First-principles data

Formula; Symmetry; System; Functional; Remark; Result
YMn2Ga2C; No. 123; neutral missing Mn atom (V_Mn), 24-atom supercell; DFT-PBEsol; doubtful; "density of states within about 0.4 eV of the Fermi level 0.592 states/eV per atom; spin polarisation near the Fermi level -16.39 %; net spin moment of the cell 4.465 μB; largest spin moment on one atom 1.608 μB"
Ba2MgAg3Zn4; No. 21; Ga substituting for Zn (Ga_Zn) (site 1 of 3), 1-in-12 replacement; SOGGA; -; density of states within about 0.4 eV of the Fermi level 0.579 states/eV per atom